Simulation summary

With r2SCAN+rVV10, we obtain for MoF₆ adsorbed on chlorinated m-HfO₂(-111) (2.3 nm⁻² terminal Cl, 6.9 nm⁻² bridging Cl) (intact molecule, surface coverage 0.76 nm^-2) (remark: not checked against measurements) an adsorption energy (negative if bound) of -0.33 eV.
With RPA@PBEsol//r2SCAN+rVV10, we obtain for SiH₂Cl₂/W(110), clean surface (intact molecule, surface coverage 0.88 nm^-2) (remark: not checked against measurements; the RPA's k-mesh may be too coarse; at best metastable, as a reacted form is lower in r2SCAN+rVV10) an adsorption energy (negative if bound) of -2.53 eV.
With HSE06-D3//r2SCAN+rVV10, we obtain for SiH3(NEt2) adsorbed on bare Si(100), with buckled dimers (p(2×2)) (intact molecule, surface coverage 0.85 nm^-2) (remark: the same calculation in r2SCAN+rVV10 missed its lab check; at best metastable, as a reacted form is lower in r2SCAN+rVV10) an adsorption energy (negative if bound) of -1.96 eV.
With r2SCAN+rVV10, we obtain for α-cristobalite SiO₂(101) (4.9 single silanols per nm²) with adsorbed CH₃Cl (intact molecule, surface coverage 0.61 nm^-2) (remark: this method missed its lab check) an adsorption energy (negative if bound) of -0.41 eV.
Calculations on cyclo[CH₂CH₂CH₂CH₂CH₂CH₂]* on Si-terminated hexagonal MoSi₂(10-11) with optB88-vdW//rev-vdW-DF2 (remark: the same calculation in rev-vdW-DF2 missed its lab check) yield an adsorption energy (negative if bound) of -0.59 eV and a formation energy (against CH4(g) and H2(g)) of 3.24 eV.
Calculations on SiMeCl3 adsorbed on bare C54-TiSi2(001) (intact molecule, surface coverage 0.64 nm^-2) with r2SCAN+rVV10 (remark: not checked against measurements; the thin slab distorts; the surface is metastable, as it has a lower form; at best metastable, as a reacted form is lower in r2SCAN+rVV10) yield an adsorption energy (negative if bound) of -0.82 eV.
With r2SCAN+rVV10, we obtain for the MoO₂Cl₂ + clean bixbyite In₂O₃(111) system (intact molecule, surface coverage 0.56 nm^-2) (remark: not checked against measurements; at best metastable, as a reacted form is lower in r2SCAN+rVV10) an adsorption energy (negative if bound) of -1.99 eV.
Calculations on SiI₃OCH₃ surface species on a TaSi₂(10-12) slab with silicon termination with RPBE//rev-vdW-DF2 (remark: the same calculation in rev-vdW-DF2 missed its lab check) yield an adsorption energy (negative if bound) of 0.43 eV and a formation energy (against CH4(g), H2O(g), SiH4(g), HI(g) and H2(g)) of -0.73 eV.
With RPBE//rev-vdW-DF2, we obtain for cyclo[CH(SiI₃)CHCHCHCH]* on Co/Si-terminated CoSi(100) (remark: the same calculation in rev-vdW-DF2 missed its lab check) an adsorption energy (negative if bound) of -0.28 eV and a formation energy (against HI(g), SiH4(g), CH4(g) and H2(g)) of 4.60 eV.
With RPBE-D3//r2SCAN+rVV10, we obtain for Ta(NtBu)(NEt2)3 adsorbed on hydroxylated bixbyite Y2O3(111), with 3.1 bridging OH per nm² (intact molecule, surface coverage 0.52 nm^-2) (remark: not checked against measurements) an adsorption energy (negative if bound) of -1.48 eV.
Calculations on C2H6 adsorbed on Ni(111) with rev-vdW-DF2 (remark: this method missed its lab check) yield an adsorption energy (negative if bound) of -0.24 eV and a formation energy (against CH4(g) and H2(g)) of 0.48 eV.
With rev-vdW-DF2//r2SCAN+rVV10, we obtain for MeOH adsorbed on AlN(0001), with NH2 on three in four of the top Al atoms and NH3 on the rest (intact molecule, surface coverage 1.00 nm^-2) (remark: not checked against measurements; the slab has an unscreened polarization field) an adsorption energy (negative if bound) of -0.38 eV.